| Compound | Case | Functional | Remark | Length of the armchair lattice vector [Å] | Length of the zigzag lattice vector [Å] | Distance between the top and bottom atomic planes [Å] | off-center displacement of the metal ions along the armchair axis [Å] |
|---|---|---|---|---|---|---|---|
| monolayer SiTe in the SnS structure | relaxed from a polar start | LDA | not checked against measurements; another form is lower than the polar one | 4.131 | 4.047 | 2.90 | 0.220 |